Computed values

According to r2SCAN shifted to the HSE06 gap, Mg3PN [Pnma] has a calculated onset above band gap of 0.16 eV, an onset of direct absorption at 10 per μm of 3.22 eV, a direct absorption at 589 nm of 0.00 per μm and an efficiency of an ideal solar cell 0.5 μm thick by direct absorption of 11.9 %.